Computed values

## Fe2Ti5Ta [P-4m2, tetragonal]
DFT-HSE06 results
remark: doubtful: the cell and its end members may not have kept one structure
energy of mixing from Ta3Fe and Ti3Fe in the Pm-3n structure: -21.1 meV/atom

## Fe2TiTa5 [P-4m2, tetragonal]
AM05 results
remark: doubtful: it includes the strain energy of another functional's geometry
energy of mixing from Ta3Fe and Ti3Fe in the Pm-3n structure: -7.344 meV/atom